trigonal VCrAl (P3m1); hybrid DFT (HSE06); computed bandgap energy: 0.00 eV
orthorhombic Tl4AtBr3 (Cmmm); hybrid DFT (HSE06); computed bandgap energy: 2.35 eV
Rb2Ca(SeO3)2 (R-3m); hybrid DFT (HSE06); computed bandgap energy: 5.06 eV
monoclinic KCuCoBr5 (C2/c); hybrid DFT (HSE06); computed bandgap energy: 1.94 eV
monoclinic Rb3Pm2TmSe6 (C2/m); hybrid DFT (HSE06) (remark: 4f levels left out); computed bandgap energy: 2.67 eV
tetragonal PdCu4 (I4/m); DFT (r2SCAN); computed bandgap energy: 0.00 eV
tetragonal Ca2NiPt4Ge3 (P-4m2); hybrid DFT (HSE06); computed bandgap energy: 0.00 eV
triclinic HoMoO4Br (P-1); hybrid DFT (HSE06) (remark: 4f levels left out); computed bandgap energy: 2.99 eV
tetragonal Ce3V2N6 (I4/mmm); DFT (r2SCAN); computed bandgap energy: 0.00 eV
LaRh6Ga12 (R-3m); DFT (r2SCAN); computed bandgap energy: 0.00 eV
monoclinic LiO2 (P2_1/c); hybrid DFT (HSE06); computed bandgap energy: 1.70 eV
monoclinic C10H9ClCuN2O5 (C2/m); hybrid DFT (HSE06); computed bandgap energy: 3.44 eV
trigonal TlPmGeCl6 (P-31c); hybrid DFT (HSE06) (remark: 4f levels left out); computed bandgap energy: 4.44 eV
rhombohedral Tl3BiSe4 (R-3m); hybrid DFT (HSE06); computed bandgap energy: 0.19 eV
triclinic GaTeSe2 (P1); hybrid DFT (HSE06); computed bandgap energy: 1.23 eV
monoclinic Na3Mn2USe6 (C2/m); DFT (r2SCAN); computed bandgap energy: 0.48 eV